Calculated properties

PBE+D2 gives carbon (C) (Fd-3m) (ε_[001] = -0.8%, uniaxial) an orientationally averaged effective hole mass (harmonic average) of 0.339 mₑ, a strain energy per atom of 1.203 meV/atom and a σ_uniaxial (tensile > 0) of -8.405 GPa. In experiments on C (diamond, Fd-3m), the hole mass is 1.1 m_e (single crystal, 1e+16 carriers per cm³, 300 K, type IIb, p-type, optical).

revTPSS predicts that CaZn2As2 (P-3m1) has an orientationally averaged effective hole mass (harmonic average) of 0.159 mₑ.

DFT (PBEsol) gives K4ZnAs2 (R-3m) (at 1.5 GPa) (remark: doubtful) an orientationally averaged effective hole mass (harmonic average) of 2.209 mₑ.

DFT (PBE) predicts that HfSiC2 (P3m1) (ε_[1-100] = +1%, uniaxial) has an orientationally averaged effective hole mass (harmonic average) of 1.297 mₑ, a strain energy per atom of 0.852 meV/atom and a σ_uniaxial (tensile > 0) of 2.112 GPa.

DFT (PBE) gives AlBNP (P3m1) (+1% [11-20] uniaxial strain, lateral dimensions fixed) an orientationally averaged effective hole mass (harmonic average) of 0.396 mₑ, a strain energy per atom of 1.234 meV/atom and a σ_uniaxial (tensile > 0) of 3.518 GPa.

AM05 predicts that vacancy-ordered double perovskite cesium hexachlorostannate(IV) ((001) in-plane biaxial strain of +0.5%) (remark: doubtful) has an orientationally averaged effective hole mass (harmonic average) of 2.127 mₑ.

WC gives cubic perovskite CsHgF3 (Pm-3m) (at 5 GPa) (remark: doubtful) an orientationally averaged effective hole mass (harmonic average) of 0.765 mₑ.

GFN1-xTB (tight binding) predicts that anatase TiO2 (I41/amd) (at 2.5 GPa) (remark: doubtful) has an orientationally averaged effective hole mass (harmonic average) of 1.169 mₑ. Measurements on TiO2 (anatase, I41/amd) at ambient pressure find a hole mass of 0.8 m_e (298 K).

mBJ predicts that antifluorite dilithium telluride (+2.4% [111] uniaxial strain, lateral dimensions fixed) has an orientationally averaged effective hole mass (harmonic average) of 0.601 mₑ.

WC predicts that cadmium diarsenide (CdAs2) (I4122) (under 1.5 GPa pressure) (remark: doubtful: the gap is so narrow that the bands may be inverted) has an orientationally averaged effective hole mass (harmonic average) of 0.160 mₑ. In the lab, CdAs2 (tetragonal, I4122) at ambient pressure shows a hole mass of 0.346 m_e (single crystal, transverse, cyclotron resonance).

DFT (PBEsol) predicts that GaAlN2 (P3m1) (-1.2% biaxial strain in the (0001) plane) has an orientationally averaged effective hole mass (harmonic average) of 0.592 mₑ, a polycrystalline shear modulus in the Voigt-Reuss-Hill approximation of 112.8 GPa, an isotropic Young's modulus in the Voigt–Reuss–Hill (VRH) scheme of 287.2 GPa, a C11 of 382.2 GPa and a C12 of 151.2 GPa.

WC gives CaMg2As2 (P-3m1) (keeping the CaMg2Sb2 lattice) an orientationally averaged effective hole mass (harmonic average) of 0.176 mₑ.

rev-vdW-DF2 predicts that NaCl-type barium sulphide has an orientationally averaged effective hole mass (harmonic average) of 0.581 mₑ.

r2SCAN meta-GGA predicts that cubic dirubidium selenide (-2.25% biaxial strain in (001), no Poisson relaxation) (remark: doubtful) has an orientationally averaged effective hole mass (harmonic average) of 2.452 mₑ.

WC gives ordered Mg0.5Zn0.5Te (P-4m2) ((001) in-plane biaxial strain of +1%) an orientationally averaged effective hole mass (harmonic average) of 0.277 mₑ.

DFT-LDA predicts that half-Heusler TiNiSi has an orientationally averaged effective hole mass (harmonic average) of 1.172 mₑ, a polycrystalline shear modulus in the Voigt-Reuss-Hill approximation of 105.2 GPa, an isotropic Young's modulus in the Voigt–Reuss–Hill (VRH) scheme of 264.6 GPa, a C11 of 307.2 GPa and a C12 of 119.9 GPa.

DFT (PBEsol) gives B2NP (I-42d) ((110) in-plane biaxial strain of +0.5%) an orientationally averaged effective hole mass (harmonic average) of 0.653 mₑ, a polycrystalline shear modulus in the Voigt-Reuss-Hill approximation of 221.8 GPa, an isotropic Young's modulus in the Voigt–Reuss–Hill (VRH) scheme of 506.0 GPa, a strain energy per atom of 0.784 meV/atom and a mean in-plane stress σ∥ (positive = tensile) of 3.042 GPa.

optB88-vdW gives Al6P5N (P31m) an orientationally averaged effective hole mass (harmonic average) of 0.447 mₑ.

PBE+D3 gives CaCdC2O6 (R-3) an orientationally averaged effective hole mass (harmonic average) of 2.027 mₑ.

TASK gives caesium auride (CsAu) (Pm-3m) ((110) in-plane biaxial strain of -2.4%) an orientationally averaged effective hole mass (harmonic average) of 0.221 mₑ.

r2SCAN meta-GGA predicts that ordered Ga0.5In0.5N (I-42d) (keeping the ScInN2 lattice) has an orientationally averaged effective hole mass (harmonic average) of 0.114 mₑ.

DFT (PBEsol) predicts that SrMg2N2 (P-3m1) has an orientationally averaged effective hole mass (harmonic average) of 0.471 mₑ.

MS2 gives ordered AlP0.25As0.25Sb0.5 (I-42m) an orientationally averaged effective hole mass (harmonic average) of 0.268 mₑ.

DFT (PBEsol) predicts that MgCd2Te3 (I-4m2) has an orientationally averaged effective hole mass (harmonic average) of 0.231 mₑ, a polycrystalline shear modulus in the Voigt-Reuss-Hill approximation of 13.20 GPa, an isotropic Young's modulus in the Voigt–Reuss–Hill (VRH) scheme of 35.64 GPa, a C11 of 61.82 GPa and a C12 of 24.08 GPa.

DFT (PBEsol) predicts that ordered Mg0.5Zn0.5Se (P3m1) ((0001) in-plane biaxial strain of -1%) has an orientationally averaged effective hole mass (harmonic average) of 0.336 mₑ, a polycrystalline shear modulus in the Voigt-Reuss-Hill approximation of 18.89 GPa, an isotropic Young's modulus in the Voigt–Reuss–Hill (VRH) scheme of 51.14 GPa, a C11 of 85.65 GPa and a C12 of 46.66 GPa.

r2SCAN+rVV10 gives Hf3SnO8 (Immm) an orientationally averaged effective hole mass (harmonic average) of 1.811 mₑ.

DFT (PBEsol) predicts that BaCu2Se2 (I4/mmm) (-1.5% biaxial strain in (001), no Poisson relaxation) (remark: doubtful: the gap is so narrow that the bands may be inverted) has an orientationally averaged effective hole mass (harmonic average) of 0.176 mₑ.

DFT (PBEsol) gives Li8TeO3 (Pm-3m) (remark: doubtful) an orientationally averaged effective hole mass (harmonic average) of 1.052 mₑ.

r2SCAN meta-GGA gives c-boron nitride ((111) in-plane biaxial strain of +1%) an orientationally averaged effective hole mass (harmonic average) of 0.503 mₑ, a strain energy per atom of 3.591 meV/atom and a mean in-plane stress σ∥ (positive = tensile) of 10.29 GPa.

DFT (PBEsol) gives ScYAlN3 (P3m1) (remark: doubtful: the gap is so narrow that the bands may be inverted) an orientationally averaged effective hole mass (harmonic average) of 0.418 mₑ.

WC gives rock-salt BaTe (Fm-3m) (-2% biaxial strain in the (110) plane) an orientationally averaged effective hole mass (harmonic average) of 0.360 mₑ.

DFT-LDA gives Ga2AlP2As (I-4m2) an orientationally averaged effective hole mass (harmonic average) of 0.204 mₑ.